Calculated properties

formula  symmetry  theory  remark  top zone-centre optical mode [cm^-1]
HfTiAgCu  P4mm  DFT-PBEsol  without LO-TO splitting  251